First-principles data

Task: estimate the PBEsol result for ordered Al1.5Ga0.5Se3 (space group Cm, #8) (-1.5% biaxial strain in the (001) plane).
Answer: theoretical minimum direct band gap 1.780 eV